Q: What does RPBE+D3(BJ) give for Ga2AlP3 (space group P3m1) (+2.4% biaxial strain in the (0001) plane, other dimensions held)?
A: The calculated band gap is 1.42 eV.